Computed values

1. GaAs, Cu migration by the interstitial mechanism, zinc-blende, charge +1: RPA+ on HSE06's orbitals E_m (3D) 0.22 eV
2. rhombohedral BTO, hole trapped by its own lattice distortion: DFT (r2SCAN) E_ST 0.29 eV, level position above the VBM 1.12 eV, lattice distortion energy 0.83 eV
3. carlfriesite (CaTe3O8), vacant tellurium site (Va_{Te}), 8f site, fractional coordinates 0.22, 0.09, 0.86: r2SCAN with HSE06 band edges (remark: further charges may be stable) emission linewidth at 300 K for electron capture by the -3 charge state 0.58 eV
4. (100)-oriented tau-manganese aluminum surface, Al termination above Mn: DFT (r2SCAN) vacuum work function 3.96 eV